Simulation summary

* La2PdCu (P4/mmm): r2SCAN K_0 64 GPa
* CaLaY2Te4 (P2/m): PET-OMAD-S (machine-learned potential) K_0 59 GPa